DFT results

orthorhombic C₄H₄CuN₃O₃ (Pnma) by HSE -> computed Eg (direct) 2.21 eV, computed E_gap with SO coupling 2.17 eV
C10H4Cl6N2 (C2/c) by HSE -> computed Eg (direct) 4.09 eV, computed E_gap with SO coupling 4.09 eV
CsLi7(P2O7)2 (P-1) by HSE -> computed Eg (direct) 7.27 eV, computed E_gap with SO coupling 7.27 eV
monoclinic PbH₂F₆ (C2/c) by r²SCAN+rVV10 -> computed Eg (direct) 2.95 eV, computed E_gap with SO coupling 2.98 eV
orthorhombic LiCa₃P₂H (Pnma) by HSE -> computed Eg (direct) 2.50 eV, computed E_gap with SO coupling 2.35 eV
monoclinic Cs₂La₂CeS₆ (C2/m) by HSE -> computed Eg (direct) 2.54 eV, computed E_gap with SO coupling 2.46 eV
orthorhombic Ce₂AcUO₈ (Pmmm) by r²SCAN+U -> computed Eg (direct) 0.88 eV, computed E_gap with SO coupling 0.60 eV
orthorhombic La₂TaO₄Cl₃ (Pmmn) by HSE -> computed Eg (direct) 5.31 eV, computed E_gap with SO coupling 5.25 eV, computed minimum direct band gap with spin-orbit coupling 5.25 eV
monoclinic CsLiMnCl₄ (P2₁/m) by r²SCAN+U+rVV10 -> computed Eg (direct) 4.68 eV
monoclinic BaCuSbTe₃ (P2₁/m) by HSE -> computed Eg (direct) 1.12 eV, computed E_gap with SO coupling 0.85 eV, computed minimum direct band gap with spin-orbit coupling 0.86 eV
CsLiO (Cmce) by HSE -> computed Eg (direct) 3.80 eV, computed E_gap with SO coupling 3.78 eV
orthorhombic TlCu₂TaS₄ (Ama2) by r²SCAN -> computed Eg (direct) 2.03 eV, computed E_gap with SO coupling 1.72 eV
CuAu-ordered GaAlN₂ by HSE -> computed Eg (direct) 4.17 eV, computed E_gap with SO coupling 4.16 eV
K2ZnCl4 (Pnma) by HSE -> computed Eg (direct) 5.96 eV, computed E_gap with SO coupling 5.96 eV
Li2Mn3CrO8 (C2/m) by r²SCAN+U -> computed Eg (direct) 1.15 eV
monoclinic C₄H₁₂Br₄PtS₂ (P2₁/c) by r²SCAN+rVV10 -> computed Eg (direct) 1.99 eV, computed E_gap with SO coupling 1.89 eV
C20H26MnN4O12S2 (P-1) by r²SCAN+rVV10 -> computed Eg (direct) 0.78 eV
orthorhombic Ba₄FeIr₂O₁₀ (Cmc2₁) by HSE -> computed Eg (direct) 0.58 eV
orthorhombic CsCuCl₂F (Fmmm) by HSE -> computed Eg (direct) 2.63 eV
trigonal RbSrUCl₆ (P-31c) by HSE -> computed Eg (direct) 3.30 eV
monoclinic RbAgInBr₆ (C2) by HSE -> computed Eg (direct) 1.25 eV
orthorhombic Ba₃ThSe₇ (Imm2) by HSE -> computed Eg (direct) 1.78 eV, computed E_gap with SO coupling 1.72 eV, computed minimum direct band gap with spin-orbit coupling 1.74 eV
orthorhombic Re₂O₃(PO₄)₂ (Pnma) by HSE -> computed Eg (direct) 2.04 eV, computed E_gap with SO coupling 1.92 eV
NaRuCl5 (C2/c) by HSE -> computed Eg (direct) 1.62 eV